Task: estimate the HSEsol result for P<sub>O</sub> (site 3 of 3) in triclinic CuTiO<sub>3</sub> (copper titanate) in P-1 (1/18 substitution) (remark: doubtful).
Answer: calculated widest gap near the Fermi level 1.194 eV

Task: estimate the HLE17 result for HoH3O3 in P63/m (remark: doubtful).
Answer: calculated widest gap near the Fermi level 1.448 eV

Q: What does r²SCAN give for Cr substituting for Pt in CuPtF6 in P-1 (1 in 6)?
A: The calculated widest gap near the Fermi level is 0.565 eV and the calculated gap between filled and empty levels is 0.237 eV.

Q: What does HSE give for S<sub>O</sub> (4-fold site) in orthorhombic lanthanum indate in Pnma (1/24 substitution)?
A: The calculated widest gap near the Fermi level is 3.979 eV and the calculated gap between filled and empty levels is 3.979 eV.